First-principles data

formula, symmetry, system, method, remark, lowest value of q among the stable charge states [e]
YAG (Al5O12Y3), "Ia-3d, no. 230", "substitutional Re impurity at the Al site, 16a site, CN = 6 (O), d_avg = 1.92 Å", DD-RSH-CAM, a further charge may be stable, -2